Calculated properties

| Compound | Case | Functional | Remark | Principal ⁶⁷Zn hyperfine value (smallest in size) [MHz] | Principal ⁶⁷Zn hyperfine value (middle in size) [MHz] | Principal ⁶⁷Zn hyperfine value (largest in size) [MHz] |
|---|---|---|---|---|---|---|
| zincite (zinc oxide) | complex formed by the Zn vacancy and H in an interstitial position, charge 0, spin 1/2, about C1 symmetry, nucleus: Zn with 4 O at 1.93 to 2.01 Å, 2.01 Å from the atom with the most spin | DFT-HSE06 | the isotropic part lacks core polarization | -13.8 | -20.5 | -21.1 |